Calculated properties

CoGeTb [Pnma], (101) surface plane; r2SCAN meta-GGA; WF: 2.99 eV
AuIK2 [I41/amd]; r²SCAN+rVV10; shear modulus: 7 GPa; E: 17 GPa